First-principles data

## the aqueous cleavage of the Si-N bond of Si(NH2)F2-NH2 (a cluster model of silicon nitride) by HF with H3O⁺, 3 further explicit waters, etchant at 1 mol/L, its parts already together, associative path
DLPNO-CCSD(T)/CBS//B3LYP-D4 plus ωB97M-V/SMD solvation results
remark: this method missed its lab check
G(fifth intermediate, adduct) − G(separated reactants) at 25 °C: -128.7 kJ/mol
relative free energy ΔG of the Si–N bond-breaking transition state TS5 at 25 °C (separated reactants taken as zero): -69.3 kJ/mol
Gibbs energy ΔG of the post-reactive complex relative to the reactants at infinite separation (25 °C): -155.3 kJ/mol

## the aqueous cleavage of the Si-N bond of Si(NH2)3-NHSiF3 (a cluster model of silicon nitride) by water (helped by H3PO4), 3 further explicit waters, etchant at 1 mol/L, associative path
ωB97M-V/C-PCM//B3LYP-D4 results
remark: this method missed its lab check
G(fifth intermediate, adduct) − G(separated reactants) at 25 °C: 9.5 kJ/mol
Gibbs energy ΔG of transition state 6 (silicon–nitrogen bond cleavage) at 25 °C referenced to the reactants at infinite separation: 21.8 kJ/mol
Gibbs energy ΔG of the post-reactive complex relative to the reactants at infinite separation (25 °C): -78.4 kJ/mol